## bare Cu(111), surface Cu atom (bonded to 9 Cu, and to C of the adsorbate; level with the adsorbate-free surface's top heavy atom) beside the adsorbed product of the step C5H5* → C5H4* + H* (earlier: Cp is adsorbed alone), coverage 1.14 per nm²
r2SCAN+rVV10 results
remark: the product may have lower forms
d_min(Cu–Cu): 2.45 Å
Cu-Cu bond length (max): 2.65 Å
substrate–adsorbate bond distance d(Cu–C): 2.07 Å